DFT results

Boltzmann equation in r2SCAN+U predicts that MgVO3 in Cmcm has an off-diagonal share of the phonon thermal conductivity at room temperature in an r2SCAN+U BTE calculation of 2.65 % and a mean relative phonon linewidth at room temperature (BTE, r2SCAN+U) of 1.66 %.
r2SCAN+rVV10 gives ordered Cd0.2Zn0.8S in R3m a magnetic moment per atom of 0.0 μ_B/atom.